DFT results

With r2SCAN, we obtain for Ca3La2Si4 (Pnma, orthorhombic) a smallest silicon–silicon separation d_min of 2.43 Å, a nearest-neighbour Ca–Si distance of 2.99 Å and a nearest-neighbour La–Si distance of 3.17 Å.

Calculations on SrCaHgP2 (Cmc2_1, orthorhombic) with r2SCAN+rVV10 yield a nearest-neighbour Hg–P distance of 2.59 Å, a nearest-neighbour Ca–P distance of 2.85 Å and a nearest-neighbour Sr–P distance of 3.04 Å.

Calculations on Sc3MgN (Pm-3m, cubic) with r2SCAN yield a nearest-neighbour Sc–N distance of 2.26 Å and a nearest-neighbour Sc–Mg distance of 3.19 Å.

With r2SCAN, we obtain for HfTiMo14 (Cmmm, orthorhombic) a smallest molybdenum–molybdenum separation d_min of 2.68 Å, a nearest-neighbour Hf–Mo distance of 2.74 Å and a nearest-neighbour Ti–Mo distance of 2.74 Å.

Calculations on Ta2Fe5SiB2 (P4/mbm, tetragonal) with r2SCAN yield a nearest-neighbour Fe–B distance of 2.05 Å, a nearest-neighbour Fe–Si distance of 2.40 Å and a nearest-neighbour Ta–B distance of 2.44 Å.

Calculations on AgGa (P-6m2, hexagonal) with r2SCAN yield a nearest-neighbour Ag–Ga distance of 2.81 Å.

With r2SCAN, we obtain for Ca3Pd2Al2 (Pbcm) a nearest-neighbour Pd–Al distance of 2.56 Å, a nearest-neighbour Ca–Pd distance of 3.00 Å and a nearest-neighbour Ca–Al distance of 3.05 Å.

Calculations on AgCuGaF6 (C2/c) with r2SCAN yield a nearest-neighbour Ga–F distance of 1.85 Å, a nearest-neighbour Cu–F distance of 1.93 Å and a nearest-neighbour Ag–F distance of 2.37 Å.

Calculations on Hf3CuSi3 (C2/m, monoclinic) with r2SCAN yield a nearest-neighbour Cu–Si distance of 2.30 Å, a smallest silicon–silicon separation d_min of 2.39 Å and a nearest-neighbour Hf–Si distance of 2.71 Å.

Calculations on Sc4CoAl (F-43m, cubic) with r2SCAN yield a nearest-neighbour Sc–Co distance of 2.55 Å, a smallest aluminum–aluminum separation d_min of 2.80 Å and a nearest-neighbour Sc–Al distance of 3.00 Å.

Calculations on Ni12ZnIn3 (P4/mmm) with r2SCAN yield a smallest nickel–nickel separation d_min of 2.47 Å, a nearest-neighbour Ni–Zn distance of 2.47 Å and a nearest-neighbour Ni–In distance of 2.60 Å.

Calculations on AmI2 (P2_1/c, monoclinic) with r2SCAN+rVV10 yield a nearest-neighbour Am–I distance of 3.23 Å.

With r2SCAN, we obtain for Ta4FeNi (I422, tetragonal) a nearest-neighbour Fe–Ni distance of 2.48 Å and a nearest-neighbour Ta–Fe distance of 2.60 Å.

With r2SCAN, we obtain for Hf2ZrTi3N6 (C2/m, monoclinic) a nearest-neighbour Ti–N distance of 2.15 Å, a nearest-neighbour Hf–N distance of 2.22 Å and a nearest-neighbour Zr–N distance of 2.25 Å.

Calculations on C8H16Cl6O5Re2 (P-1) with r2SCAN+rVV10 yield a nearest-neighbour H–C distance of 1.09 Å, a nearest-neighbour C–O distance of 1.47 Å, a nearest-neighbour Re–O distance of 1.67 Å and a nearest-neighbour Re–Cl distance of 2.30 Å.

With r2SCAN+U, we obtain for RbNiTc2O8 (C2/m) a nearest-neighbour Tc–O distance of 1.72 Å, a nearest-neighbour Ni–O distance of 2.00 Å and a nearest-neighbour Rb–O distance of 2.95 Å.

With r2SCAN, we obtain for La3PtAg (P-1, triclinic) a smallest silver–silver separation d_min of 2.90 Å and a nearest-neighbour La–Pt distance of 2.93 Å.

With r2SCAN+rVV10, we obtain for NaTlPb2Cl8 (P2/m, monoclinic) a nearest-neighbour Tl–Cl distance of 2.61 Å, a nearest-neighbour Na–Cl distance of 2.77 Å and a nearest-neighbour Pb–Cl distance of 2.79 Å.

With r2SCAN+rVV10, we obtain for C4H2F2N2O3 (P2_12_12_1, orthorhombic) a nearest-neighbour H–N distance of 1.02 Å, a nearest-neighbour C–O distance of 1.21 Å and a nearest-neighbour C–F distance of 1.34 Å.

Calculations on LaScAl (P4/nmm, tetragonal) with r2SCAN yield a nearest-neighbour Sc–Al distance of 2.94 Å and a nearest-neighbour La–Al distance of 3.27 Å.

With r2SCAN+U+rVV10, we obtain for MnGa2I2Cl6 (C2/m) a nearest-neighbour Ga–Cl distance of 2.22 Å, a nearest-neighbour Ga–I distance of 2.47 Å and a nearest-neighbour Mn–Cl distance of 2.55 Å.

With r2SCAN+rVV10, we obtain for TlSrSCl (R3m, rhombohedral) a nearest-neighbour Sr–S distance of 2.93 Å, a nearest-neighbour Sr–Cl distance of 2.94 Å and a nearest-neighbour Tl–S distance of 3.03 Å.

With r2SCAN, we obtain for Mg2PdAg5 (Pbam, orthorhombic) a nearest-neighbour Mg–Pd distance of 2.76 Å and a smallest silver–silver separation d_min of 2.84 Å.

Calculations on MgPo2 (Pa-3, cubic) with r2SCAN+rVV10 yield a smallest polonium–polonium separation d_min of 2.96 Å and a nearest-neighbour Mg–Po distance of 3.03 Å.